Na2AgP (Cmcm) by r2SCAN -> orientationally averaged effective hole mass (harmonic average) 0.593 m_0
K2InH5 (P4/mmm, #123) by PBEsol -> orientationally averaged effective hole mass (harmonic average) 0.644 m_0, Voigt–Reuss–Hill shear modulus 10.74 GPa, Young's modulus E in the Hill approximation 26.87 GPa, C11 34.43 GPa, C12 1.26 GPa